## S on Si's site with added H near the interface of SiO2 on Si0.75Ge0.25(001) strained to Si, z = 3.9 Å into Si₀.₇₅Ge₀.₂₅, with z = 0 at interface 1
r2SCAN results
remark: one site in one model; not checked against measurements
H passivation (binding) energy vs. interstitial H at 8.3 Å depth in Si₀.₇₅Ge₀.₂₅, EF − E_VBM = 0 in Si₀.₇₅Ge₀.₂₅, positive if bound: 1.68 eV
energy gained by moving H from an interstitial site 8.3 Å into Si₀.₇₅Ge₀.₂₅ to the bound site, EF at the gap centre of Si₀.₇₅Ge₀.₂₅: 1.89 eV
ΔEb (positive if bound) with respect to H_i 8.3 Å deep in the Si₀.₇₅Ge₀.₂₅, EF = E_CBM(Si₀.₇₅Ge₀.₂₅): 1.48 eV

## amorphous In-Ga-Zn oxide (In:Ga:Zn = 4:1:1), In atom (bonded to 5 O; 3.50 Å from the defect) at an O vacancy holding one H (charge -1; as H on metal; the missing O was bonded to 4 In; nearest metals In at 1.9 Å, In at 1.9 Å, In at 2.2 Å, In at 2.7 Å and In at 3.9 Å)
HSE06 on r2SCAN geometries results
remark: such values missed their lab check, which had only other elements; a learned potential made the glass; it may ionize in a larger cell; metals trap two of the electrons, and in HSE06 such forms are almost never as stable as charge +1
nuclear quadrupole interaction constant C_Q(¹¹⁵In): 269 MHz